RPBE on r2SCAN geometries gives interstitial W in amorphous W50Si20N30 (initial guess: largest voids, structure relaxed, mean across sites) (remark: the same calculation in r2SCAN missed its lab check; a learned potential made the glass; other atoms move most in some hops; single hops understate the barrier to diffusion) a minimum single-hop barrier of 1.63 eV. transition-state theory with Eckart tunneling on PW6B95-D3(BJ)//ωB97X-D3(BJ) predicts that the gas-phase ligand-exchange reaction SiH(OCH3)3 + AlH3 → SiH2(OCH3)2 + AlH2(CH3O) (remark: not checked against measurements; overstated, as the saddle lies below the reactants) has a log₁₀ of the rate coefficient in cm³ molecule⁻¹ s⁻¹ at 100 °C in the high-pressure limit of -9.4, a log₁₀ of the rate coefficient in cm³ molecule⁻¹ s⁻¹ at 200 °C in the high-pressure limit of -9.8, a log₁₀ of the rate coefficient in cm³ molecule⁻¹ s⁻¹ at 300 °C in the high-pressure limit of -10.4 and a log₁₀ of the rate coefficient in cm³ molecule⁻¹ s⁻¹ at 400 °C in the high-pressure limit of -10.9. r2SCAN meta-GGA gives a Ga atom (bonded to 4 O; 2.36 Å from the defect) at an O vacancy (charge +2; the missing O was bonded to 1 In and 2 Ga; nearest metals In at 2.3 Å, Ga at 2.3 Å, Ga at 2.4 Å, In at 2.9 Å and In at 3.4 Å) in amorphous 3:2:1 indium-gallium-zinc oxide (remark: not checked against measurements; a learned potential made the glass; includes a lasting rearrangement of the glass; without the cell's charged background, about 0.2 eV higher per unit of positive charge; with the core hole its sign may differ) a Ga 1s BE shift (initial state only) vs. mean Ga BE of the defect-free film of 0.35 eV and a Ga 1s binding energy shift in the initial-state approximation, relative to the same atom without the defect of 0.01 eV. r2SCAN+rVV10 predicts that the band of the bend of OH bonded to Si (mixed with the Si-O stretch of OH bonded to Si; the higher in wavenumber of 2 such; one mode per cell) at the reacting site before the step O-HfCl3* + MeNH2 → O-HfCl2(NHMe)* + HCl (earlier: HfCl4 binds at O-H and loses Cl as HCl) on α-cristobalite SiO2(101) with a single-silanol density of 4.9 nm⁻² (in-plane cell area of 1.6 nm²) (remark: not checked against measurements) has an out-of-plane IR intensity per cell of 52 km/mol. r2SCAN meta-GGA gives the As–B complex (As_Ga–B_Ga) in zinc-blende GaAs (charge 0, Cs symmetry, local vibrational mode: the 2nd highest of 3) a change in harmonic wavenumber when the defect's boron-11 atom is replaced by boron-10 of 22.6 cm^-1. r2SCAN+rVV10 gives w-GaN with 8.33% P on the anion sublattice (unstrained Ga48P4N44 supercell) a calculated density of 5.937 g/cm³, an effective polar phonon wavenumber perpendicular to c of 535 cm^-1 and an effective polar-mode frequency along the c-axis of 510 cm^-1. rev-vdW-DF2 predicts that Ni(acac)2 adsorbed on Al-terminated NiAl(100) (acac: acetylacetonate) (remark: this method missed its lab check on binding energies) has an adsorption free energy in the harmonic approximation at 200 °C and 10 Pa of -5.09 eV, an adsorption free energy in the harmonic approximation at 300 °C and 10 Pa of -4.73 eV and an adsorption free energy in the harmonic approximation at 400 °C and 10 Pa of -4.38 eV. RPBE//rev-vdW-DF2 predicts that the elementary step *SiF2I2 → *SiFI2 + *F on the Ni/Si-terminated (010) facet of NiSi in the cell setting with b < a < c (remark: not checked against measurements) has a reaction energy relative to isolated adsorbed species, without coadsorbate interactions of -0.95 eV. PW6B95-D3(BJ)//ωB97X-D3(BJ) predicts that gaseous RuH2Cl2 (remark: the singlet is spin-contaminated, so the true gap may be twice this) has a singlet–triplet gap (ES − ET) of 31.1 kJ mol⁻¹. harmonic transition-state theory on rev-vdW-DF2 predicts that the reaction Al(CH3CH(CH2)CH3)Cl2* → AlCl2* + CH3CH(CH2)CH3* on Al-terminated Ni2Al3(10-11) (remark: this method missed its lab check on barriers) has a log10 k_fwd (s⁻¹) at 200 °C of 2.2, a log10 k_fwd (s⁻¹) at 300 °C of 4.0, a log10 k_fwd (s⁻¹) at 400 °C of 5.3, a log10 of the reverse rate coefficient in s⁻¹ per surface site at 300 °C, for unit coverages of the reacting species of 5.5 and a log₁₀ of the surface reaction probability per collision from the gas phase at 300 °C of 0.0. r2SCAN with HSE06 band edges predicts that a Si atom occupying an In lattice site (Si_In) in cubic ordered In0.25Al0.75P in P-43m (ordered phase of the alloy) (remark: this method missed its lab check) has a most positive stable charge state of 1 e and a lowest stable charge state q of 0.00 e. r2SCAN meta-GGA predicts that hydrogen interstitial (H_i) in amorphous In-W oxide with In:W = 5:1 (H bound to a pair of In atoms at distances of 1.82 and 1.97 Å, q = -1, no O closer to H than the one at 2.57 Å) (remark: a learned potential made the glass; this method's wavenumbers just missed their lab check) has a top harmonic frequency among the H vibrations of 1535 cm^-1 and a QTAIM charge of H of -0.40 e.